DFT results

| crystal | space group | system | method | result |
|---|---|---|---|---|
| SnSi₇ | P4̄m2 | with the lattice vectors of GeSi₇ | r²SCAN | G_Hill 61.62 GPa; VRH Young's modulus 156.4 GPa; c11 204.6 GPa; c12 52.12 GPa; c13 82.51 GPa |
| ZrHfS₂ | Pmma | - | SevenNet-l3i5 (machine-learned potential) | G_Hill 78.13 GPa; VRH Young's modulus 198.0 GPa; polycrystalline Poisson's ratio ν (Hill average) 0.267; speed of sound (longitudinal, polycrystalline) 5.581 km/s; vt (polycrystal) 3.145 km/s; θD from the mean sound velocity 400.9 K |